| crystal | space group | method | calculated bandgap [eV] |
|---|---|---|---|
| Ca4PNSe | Cmcm | DFT-HSE06 | 1.69 |